Simulation summary

According to PBEsol, a neutral O vacancy in magnesium iridium oxide (MgIrO4) (P21/c, No. 14) (O-rich regime) has a formation energy of 2.06 eV.